Calculated properties

According to HISS, the (001) facet of orthorhombic TaCo2B4 in Immm (12.4 Å thin film) (remark: doubtful: it includes the strain energy of another functional's geometry) has an E_surf of 3.3 J m-2.